amorphous InGaZnO_x (In/Ga/Zn molar ratio 1/1/4), Zn atom (bonded to 4 O at 1.90 to 2.03 Å) (the lower in coupling of 2 such), pristine, quenched model 3 | r²SCAN (remark: such values missed their lab check; a learned potential made the glass; the sign means little, as η is near 1) | quadrupole coupling C_Q of ⁶⁷Zn: -20.0 MHz | field-gradient asymmetry η: 0.99
amorphous InGaZnO_x (In/Ga/Zn molar ratio 2/1/1), Zn atom (bonded to 4 O; 3.62 Å from the defect) at an O vacancy holding one H (charge -1; as H on metal; the missing O was bonded to 1 In, 1 Ga and 1 Zn; nearest metals Zn at 1.9 Å, In at 2.2 Å, Ga at 2.4 Å, Ga at 3.0 Å and Ga at 3.4 Å) | LAK on r2SCAN geometries (remark: such values missed their lab check; a learned potential made the glass; metals trap two of the electrons, and in HSE06 such forms are almost never as stable as charge +1; includes a lasting rearrangement of the glass) | quadrupole coupling C_Q of ⁶⁷Zn: 20.9 MHz
amorphous InGaZnO$_4$, Zn atom (bonded to 4 O; to 5 O without the defect; 2.41 Å from the defect) at interstitial H (charge -1; as a hydroxyl; nearest metals Zn at 2.4 Å, Ga at 2.5 Å, Ga at 2.5 Å, In at 2.7 Å and Zn at 3.2 Å) | HSE06 on r2SCAN geometries (remark: such values missed their lab check; a learned potential made the glass; metals trap two of the electrons, and in HSE06 such forms are almost never as stable as charge +1; includes a lasting rearrangement of the glass) | quadrupole coupling C_Q of ⁶⁷Zn: 26.0 MHz
amorphous InGaZnO_x (In/Ga/Zn molar ratio 1/1/2), Zn atom (bonded to 5 O; to 4 O without the defect; 3.93 Å from the defect) at interstitial H (charge -1; as a hydroxyl; nearest metals Zn at 2.3 Å, Zn at 2.5 Å, Zn at 2.6 Å, In at 2.9 Å and Zn at 2.9 Å) | HSE06 on r2SCAN geometries (remark: such values missed their lab check; a learned potential made the glass; it may ionize in a larger cell; metals trap two of the electrons, and in HSE06 such forms are almost never as stable as charge +1; includes a lasting rearrangement of the glass) | quadrupole coupling C_Q of ⁶⁷Zn: -16.5 MHz
amorphous InGaZnO_x (In/Ga/Zn molar ratio 2/2/1), Zn atom (neighbours O at 1.95, 1.98, 2.02 and 2.10 Å; nearest metal Ga at 2.97 Å; 3.84 Å from the defect) at interstitial H (charge +1; as a hydroxyl; nearest metals Ga at 2.4 Å, In at 2.5 Å, Ga at 2.5 Å, Zn at 2.6 Å and Ga at 2.9 Å) | r²SCAN (remark: such values missed their lab check; a learned potential made the glass) | quadrupole coupling C_Q of ⁶⁷Zn: 26.7 MHz | field-gradient asymmetry η: 0.70
amorphous InGaZnO_x (In/Ga/Zn molar ratio 5/1/6), Zn atom (bonded to 4 O; 2.82 Å from the defect) at interstitial H (charge +1; as a hydroxyl; nearest metals Zn at 2.6 Å, Ga at 2.7 Å, Zn at 2.8 Å, Zn at 2.8 Å and In at 2.9 Å) | r²SCAN (remark: such values missed their lab check; a learned potential made the glass) | quadrupole coupling C_Q of ⁶⁷Zn: 15.4 MHz | field-gradient asymmetry η: 0.33
amorphous InZnO_x (In/Zn = 1/3), Zn atom (bonded to 4 O; 3.60 Å from the defect) at interstitial H (charge -1; as H on metal; nearest metals Zn at 1.7 Å, Zn at 1.7 Å, Zn at 2.6 Å, Zn at 2.6 Å and Zn at 2.7 Å) | HSE06 on r2SCAN geometries (remark: such values missed their lab check; a learned potential made the glass; usually not the lowest form at this charge) | quadrupole coupling C_Q of ⁶⁷Zn: -13.3 MHz
amorphous InGaZnO_x (In/Ga/Zn molar ratio 1/3/2), Zn atom (bonded to 4 O; to 5 O without the defect; 2.63 Å from the defect) at an O vacancy holding one H (charge +1; as H on metal; the missing O was bonded to 2 In, 1 Ga and 1 Zn; nearest metals Ga at 1.7 Å, In at 2.1 Å, In at 2.6 Å, Zn at 2.6 Å and Ga at 3.7 Å) | HSE06 on r2SCAN geometries (remark: such values missed their lab check; a learned potential made the glass) | quadrupole coupling C_Q of ⁶⁷Zn: 26.3 MHz